DFT results

Mo(110) (bare) vs. AlN(0001) (top Al atoms: 75% NH<sub>2</sub>, 25% NH<sub>3</sub>), initial uptake of MoCl5 after the inhibitor pyridine (100 Pa; a layer with a one-molecule gap in each cell wherever it stays), gas-phase precursor at a pressure of 10 Pa
functional: transition-state theory on optB88-vdW//r²SCAN+rVV10 (no better than guessing on published processes)
remark: r2SCAN+rVV10 missed its lab check on sticking probabilities; first steps on ideal surfaces, not a film's selectivity; the limits are for a further step that takes 1 s or no time; this approach missed its lab check on selectivity; uptake on AlN may be too low; uptake on Mo(110) may be too high
lower limit of log_10[R<sub>uptake</sub>(Mo(110))/R<sub>uptake</sub>(AlN)] at 550 °C: 1.0
upper limit of the log10 uptake-rate ratio Mo(110)/AlN at 550 °C: 3.6